Simulation summary

Compound & Symmetry & Theory & Remark & Surface energy [J/m2] \\
\hline
CsHgSbSe3 (131) surface & Cmc2_1, orthorhombic & DFT-r2SCAN & perhaps lowered by a distortion & 0.17 \\